First-principles data

crystal; space group; method; remark; mean spins with what they induce (Mn) [μB]
LaMn₄Al₈; I4/mmm; r²SCAN; With all its spins parallel, the crystal lies 9.5 meV per spin above this order in r2SCAN, which is far less than in the model. So its spins don't follow the model, and none of these values can be relied on; 2.8